| crystal | symmetry | method | largest spin moment within a sphere [μB] |
|---|---|---|---|
| Rb$_2$MnS$_2$ | Ibam | r²SCAN+rVV10 | 4.07 |